Simulation summary

At the SevenNet-l3i5 (machine-learned potential) level, tetragonal strontium copper iron boride SrCuFeB₂ (I4̄m2) shows a C44 of 30.79 GPa, a Hill-averaged Poisson ratio of 0.298, a longitudinal acoustic velocity (polycrystalline average) of 5.255 km/s, a polycrystalline transverse sound velocity of 2.820 km/s and an elastic Debye temperature θD of 384.1 K.
At the DFT-PBEsol level, triclinic ordered AgCdInTe₀.₅Se₂.₅ (P1) (remark: without LO-TO splitting) shows a top zone-centre optical mode of 216 1/cm.
At the DFT-PBEsol level, tetragonal Zr-Ir-Rh-In compound ZrIrRhIn (I4̄m2) shows a mean atomic volume of 17 Å^3/atom.
At the DFT-r2SCAN level, monoclinic In₂AlGaNAs₃ (Cm) shows a ΔHf of -0.4 eV/atom.
At the rVV10 level, rhombohedral C₂BiSbO₆ (R3m) shows a max. Γ phonon freq. (computed cell) of 1410 1/cm.
According to DFT-PBEsol, orthorhombic Mn-Co-Ru-Bi compound Mn₃Co₄Ru₂Bi₃ (Imm2) has a ΔHf of 0.3 eV/atom.
At the DFT-r2SCAN level, rhombohedral Zr-V-Ir compound Zr₂V₃Ir (R3̄m) shows an ab-plane electron-phonon resistivity at 300 K of 20.67 μΩ·cm, a c-axis electron-phonon resistivity at 300 K of 17.34 μΩ·cm, an electron-phonon coupling constant λ of 0.172 and an electron mean free path at 300 K of 13.14 nm.
According to PET-OMAD-S (machine-learned potential), BaPtZnIn (R3m) (+1.5% uniaxial strain along [0001]) has a mean atomic volume of 26 Å^3/atom.
At the PET-OMat-S (machine-learned potential) level, Cs2ScCl5 (P4/mmm) shows a mean atomic volume of 37 Å^3/atom.
According to DFT-r2SCAN, rhombohedral CdTl₄Sb₄Te (R3m) has a calculated density of 6.895 g/cm^3, a mean NN distance of 2.872 Å, a cell parameter a of 4.731 Å, a c-axis lattice parameter of 57.58 Å and an average Te-site bond length (4 nearest neighbors) of 2.907 Å.
At the OFR2 level, Ti3FeRh2 (P4/mmm) shows a density of states within about 0.4 eV of the Fermi energy of 0.883 states/eV per atom.
According to DFT-HSE06, tetragonal Sr-Ca-Au compound SrCa₂Au (P4mm) (remark: doubtful: it includes the strain energy of another functional's geometry) has a ΔHf of -0.3 eV/atom.
At the PET-OMat-S (machine-learned potential) level, Ca3YLu2Ir6 (Cmmm) shows a ΔHf of -0.5 eV/atom.
At the optB88-vdW level, monoclinic cesium palladium bromide CsPdBr₃ (C2/m) (+4.5% biaxial strain in the (100) plane) shows a computed band gap of 1.1 eV.
At the DFT-PBEsol level, tetragonal B₂PSb (P4̄m2) (+3.38% shear strain between [110] and [001]) shows a mean NN distance of 2.049 Å, a min. Sb–1NN distance of 2.196 Å and a largest Sb–ligand distance in the first coordination shell of 2.222 Å.
According to DFT-r2SCAN, orthorhombic NH₄At (Imm2) has a cell parameter a of 5.391 Å, a lattice parameter b of 7.428 Å, a calculated density of 3.659 g/cm^3 and a mean NN distance of 1.298 Å.
At the evGW@r²SCAN level, double perovskite Ba₂YSbO₆ shows a computed direct band gap of 6.791 eV.
According to SCAN+rVV10, orthorhombic Sc-Ni-Al compound Sc₂NiAl (Pmm2) has a ΔHf of -0.5 eV/atom.
At the DFT-HSE06 level, In5Al (C2/m) (on the lattice of In5Sn) shows a computed band gap of 0.0 eV.
At the DFT-HSE06 level, monoclinic cesium mercury lead sulfide Cs₂HgPbS₄ (C2) shows a computed direct band gap of 2.087 eV.
According to sX-LDA, hexagonal InGaBP₃ (P6₃mc) has a computed band gap of 0.2 eV.
According to PET-OMat-S (machine-learned potential), orthorhombic indium gallium aluminum antimonide In₃Ga₂AlSb₆ (Pmm2) has a lowest optical phonon frequency at Γ (imaginary shown as negative) of 32.69 1/cm, a Tr(κL)/3 at 300 K of 8.145 W m⁻¹ K⁻¹ and a κl,avg (300 K, no isotope scattering) of 8.197 W m⁻¹ K⁻¹.
According to PET-MAD-S 1.6 (machine-learned potential), monoclinic Sn₆Se₂TeS₃ (C2) (remark: doubtful: the cells may differ in a second way, such as a distortion that only some of them made, so their differences needn't come from the stated change) has a mean atomic volume of 28 Å^3/atom.
According to rVV10, trigonal titanium manganese telluride TiMnTe₄ (P3̄m1) (remark: without LO-TO splitting) has a top zone-centre optical mode of 258 1/cm.